First-principles data

KHCl2 [I4/mcm] was studied in r2SCAN+D3(BJ), where its static dielectric constant equals 7.9.
Within PBEsol, LaAlO3 [R-3] is found to have a static dielectric constant of 22.3. In experiments on LaAlO3 (phase not stated), the static permittivity is 25.1.
Na3H2F [I4/mmm] was studied in PBEsol, where its static dielectric constant equals 7.8.
Within PBEsol, SnO2 [I-4] is found to have a static dielectric constant of 5.7. Experiment gives SnO2 (P42/mnm) a static permittivity of 9 (ceramic).
Within PBEsol, beta-Al2TiO5 [Cmcm] (+1.5% biaxial strain in the (100) plane) is found to have a static dielectric constant of 17.3.
beta-TeO3 (-4.5% biaxial strain parallel to (11-20)) was studied in r2SCAN+D3(BJ), where its static dielectric constant equals 12.1.
OsRuP4 [P2/m] was studied in PBEsol (remark: doubtful), where its static dielectric constant equals 30.5.
Within PBEsol, Zn2InGa3O8 [R-3m] is found to have a static dielectric constant of 11.8.
Within PBEsol, CaC2N2SeS [P-1] (remark: doubtful: it relaxed to a cell whose proportions differ from the given one's by over 8%) is found to have a static dielectric constant of 8.3.
Within r2SCAN, Li2CaMgBrCl5 [P1] is found to have a static dielectric constant of 8.6.
Within PBEsol, ordered Cs0.25K0.75H [I4/mmm] (+1.6% biaxial strain parallel to (001)) is found to have a static dielectric constant of 14.2.
SrBi2SnO6 [R3] (at 4 GPa) was studied in r2SCAN+D3(BJ), where its static dielectric constant equals 35.1.
tetragonal LaVO4 (pressure: 1.5 GPa) was studied in PBEsol, where its static dielectric constant equals 12.1.
CaPbF6 [R-3] was studied in PBEsol (remark: doubtful: it relaxed to a cell whose proportions differ from the given one's by over 8%), where its static dielectric constant equals 5.7.
BaSrH3Br [C2/m] was studied in PBEsol, where its static dielectric constant equals 11.4.
LiAg2La3O6 [C2/m] was studied in PBEsol, where its static dielectric constant equals 12.7.
anatase TiO2 [I41/amd] (+4.5% shear strain between [001] and [100]) was studied in PBEsol (remark: doubtful: the differences between the cells may be largely numerical noise or rounding), where its static dielectric constant equals 50.3. Experiment gives unstrained TiO2 (anatase, I41/amd) a static permittivity of 31 (average over directions).
Within PBEsol, MgZnSSe [R3m] (pressure: 1 GPa) is found to have a static dielectric constant of 8.3.
Within r2SCAN, Ba2BiSbO6 [R-3] (+2% biaxial strain parallel to (0001)) is found to have a static dielectric constant of 35.1.
Within r2SCAN, ZnHfF6 [R-3] (on the lattice of ZnTiF6) is found to have a static dielectric constant of 7.8.
Within r2SCAN+D4, Al5P2AsN2 [I-4m2] (at 3 GPa) is found to have a static dielectric constant of 11.1.
NaRa2O6Br [Fm-3m] was studied in r2SCAN, where its static dielectric constant equals 11.6.
Within r2SCAN, Lu2AlGaN4 [C2/m] (fixed Sc2AlGaN4 cell) is found to have a static dielectric constant of 27.3.
Ba3Lu2S6 [I4/mmm] was studied in r2SCAN+D3(BJ)-ATM, where its static dielectric constant equals 21.5.